Crystal & Symmetry & Case & Functional & Remark & Result \\
\hline
In2GaCrO6 & R3 & - & r2SCAN+U & - & linear pressure coefficient of Eg 7.2 meV/GPa; theoretical volume deformation potential of the band gap aV -1.35 eV; theoretical volume deformation potential of the minimum direct band gap -2.24 eV; slope of ln(magnetic moment) vs. ln(volume) 0.16; bulk modulus 188 GPa \\
Mg6Au5In & Immm & - & r²SCAN & - & real part of the relative permittivity at 633 nm -32; absorptive part ε2 of the complex permittivity for 633 nm light 13 \\
Tl2CeAcSe4 & P2/m & - & r2SCAN+rVV10 & - & formation energy from the elements -1.60 eV/atom \\
Nb2VSb & P42/mmc & 121Sb Mössbauer spectrum & r²SCAN & - & Sb IS vs. InSb 3.31 mm/s; eQV_zz(Sb) -2.67 mm/s; electric field gradient (EFG) Vzz at antimony nuclei 6.08 ×10²¹ V/m²; EFG asymmetry (Sb) 0.15 \\
Fe7Co & Im-3m & - & r²SCAN & - & orbital-resolved DOS at EF for Fe 3d (eV⁻¹ per Fe atom) 0.71; orbital-resolved DOS at EF for Co 3d (eV⁻¹ per Co atom) 0.42 \\
NaLiHgO2 & P3m1 & - & r²SCAN & - & theoretical smallest direct band-gap energy Eg,dir 0.54 eV; theoretical SOC-corrected band gap 0.54 eV \\
C10H18OS4 & P21 & - & r2SCAN+rVV10 & - & number of electrons in occupied 2p states per C atom 3.0; DOS-weighted average of E − E_VBM over occupied C 2p states -5.57 eV; number of electrons in occupied 1s states per H atom 0.7; DOS-weighted average of E − E_VBM over occupied H 1s states -5.66 eV; number of electrons in occupied 2p states per O atom 4.6; DOS-weighted average of E − E_VBM over occupied O 2p states -4.34 eV \\
Pd5Bi4 & C2/m & - & r²SCAN & - & DOS at the Fermi level (SOC included) 0.46 per eV per atom \\
CsNdHgTe3 & Cmcm & - & r2SCAN+rVV10 & - & formation energy from the elements -1.21 eV/atom \\
SnPO4 & C2/m & - & r²SCAN & - & E_hull 47 meV per atom; E_coh per atom 5.09 eV/atom; ρ 4.42 g/cm^3; formation energy per atom including spin-orbit coupling -2.082 eV/atom \\
RhPtZn4Ge2 & P-6m2 & - & r²SCAN & metallic, and in good metals electrons carry most of the heat & Pugh's ratio B/G 3.05; longitudinal wave speed cL 4.51 km/s; transverse sound velocity 2.15 km/s; mean acoustic wave velocity 2.42 km/s; θD 289 K; lower limit of lattice thermal conductivity 0.79 W m⁻¹ K⁻¹ \\
C9H4FeN2O4 & P21/c & - & r2SCAN+rVV10 & - & number of electrons in occupied 3d states per Fe atom 6.2; DOS-weighted average of E − E_VBM over occupied Fe 3d states -3.05 eV; number of electrons in occupied 2p states per C atom 2.2; DOS-weighted average of E − E_VBM over occupied C 2p states -6.85 eV; number of electrons in occupied 2p states per O atom 4.7; DOS-weighted average of E − E_VBM over occupied O 2p states -5.77 eV \\
Zr5NiSb9 & P4/n & - & r²SCAN & - & number of electrons in occupied 4d states per Zr atom 3.2; DOS-weighted average of E − EF over occupied Zr 4d states -2.21 eV; number of electrons in occupied 3d states per Ni atom 9.0; DOS-weighted average of E − EF over occupied Ni 3d states -1.75 eV; number of electrons in occupied 5s states per Sb atom 1.6; DOS-weighted average of E − EF over occupied Sb 5s states -9.53 eV \\
Ba4LaPu3O12 & C2/m & - & r2SCAN+U & - & mean Bader atomic volume of barium 24.6 Å^3; mean Bader atomic volume of lanthanum 17.7 Å^3; mean Bader atomic volume of plutonium 15.5 Å^3; mean Bader atomic volume of oxygen 15.3 Å^3 \\
YAuSi2 & P21/m & - & r²SCAN & - & formation energy from the elements -0.60 eV/atom \\
Ca3Zn3Ga2 & Cmcm & - & r²SCAN & - & stiffness coefficient c44 27.2 GPa; stiffness coefficient c55 37.2 GPa; stiffness coefficient c66 28.4 GPa \\
ScMn2Al4 & I4/mmm & - & r²SCAN & - & mean Bader atomic volume of scandium 11.9 Å^3; mean Bader atomic volume of manganese 15.8 Å^3; mean Bader atomic volume of aluminum 16.5 Å^3 \\
Na3RhF6 & P21/c & - & r2SCAN + SOC & - & SOC-induced valence-band spin splitting 0.00 meV; linear-in-k valence-band spin-splitting parameter 0.00 eV Å; conduction-band spin splitting 0.00 meV; SOC-induced spin-splitting parameter α (conduction band) 0.00 eV Å \\
NbRhSn & F-43m & - & r²SCAN & - & number of electrons in occupied 5p states per Sn atom 2.9; DOS-weighted average of E − E_VBM over occupied Sn 5p states -2.49 eV \\
BaMgAl & Pnma & - & r²SCAN & - & plasma frequency 2.85 eV; square root of the mean-square Fermi velocity 3.12 ×10⁵ m/s; electrical resistivity times electron MFP 21.1 ×10⁻¹⁶ Ω m²; lowest Drude plasma frequency 2.61 eV; maximum plasma energy ħω_p 2.97 eV; product of resistivity and electron mean free path along the most favourable axis 18.6 ×10⁻¹⁶ Ω m² \\
inverse perovskite Ba3PbO & - & - & r2SCAN+rVV10 & - & orbital-resolved DOS at EF for Ba 5d (eV⁻¹ per Ba atom) 0.030; orbital-resolved DOS at EF for Pb 6s (eV⁻¹ per Pb atom) 0.00; orbital-resolved DOS at EF for Pb 6p (eV⁻¹ per Pb atom) 0.018; orbital-resolved DOS at EF for O 2p (eV⁻¹ per O atom) 0.00 \\
La2InAlO6 & P21/c & - & r²SCAN & - & CBM effective mass 0.67 m_0 \\
V4Rh5In & P4/mmm & - & r²SCAN & - & color coordinate L* 83; CIELAB red-green coordinate a* -1; colour coordinate b* 0.00; C*ab 1 \\
V2FeCoIr2Al2 & P-4m2 & - & r²SCAN & - & V magnetic moment 0.52 μB; Fe magnetic moment -2.31 μB; Co magnetic moment 1.62 μB \\
Ag7Au2Al2 & C2/m & - & r²SCAN & - & unscreened intraband plasma energy 6.31 eV; smallest principal value of unscreened ħω_p 5.42 eV; Q_LSP (−ε′/ε″) at 633 nm 0.83; solar absorptance of an opaque sample 26 %; T_vis of a 10 nm film 28 %; hyperbolic spectral bandwidth Δ(ħω) 0.00 eV \\
Ca2Ni4GaGe3 & P-4m2 & - & r²SCAN & - & C_abs/V of a small sphere in water (400–700 nm) 29 μm²/μm³; C_abs/V of a small sphere in water (700–1350 nm) 5.6 μm²/μm³ \\
Na4Ca2SnP4 & Cc & - & r2SCAN+rVV10 & - & average Bader charge of Na 0.82 e; average Bader charge of Ca 1.43 e; average Bader charge of Sn 0.79 e; average Bader charge of P -1.73 e \\
SrCo2GeP & I4mm & - & r²SCAN & - & formation energy from the elements -0.59 eV/atom \\
Na2ScPuS4 & P2/m & - & r2SCAN shifted to the HSE06 gap & - & theoretical absorption edge offset above Eg 0.09 eV; direct optical absorption onset E_onset at 10 μm⁻¹ 2.90 eV; direct optical absorption coefficient α at λ = 589 nm 0.00 per μm; maximum theoretical PV efficiency for a 0.5-micrometer-thick absorber (direct absorption only) 15.8 % \\
W4Al11 & P-1 & - & r²SCAN & - & cell volume per atom 15.7 A^3/atom \\
KY(SeO4)2 & C2/m & - & r2SCAN shifted to the HSE06 gap & - & direct optical absorption onset E_onset at 1 μm⁻¹ 6.68 eV; theoretical absorption edge offset above Eg 0.59 eV; direct optical absorption onset E_onset at 10 μm⁻¹ 7.20 eV; direct optical absorption coefficient α at λ = 589 nm 0.00 per μm; maximum theoretical PV efficiency for a 0.5-micrometer-thick absorber (direct absorption only) 0.0 % \\
silver dimolybdate & P-1 & - & r2SCAN shifted to the HSE06 gap & - & index of refraction at 589 nm along a principal axis tilted 51° from b 2.44; n (λ = 589 nm, E at 34° to c) 2.49; n(589 nm) at 38° from the a axis 2.57 \\